Task: estimate the GGA-PBEsol result for InCsCl₃ [R3̄].
Answer: ΔH_f -1.52 eV per atom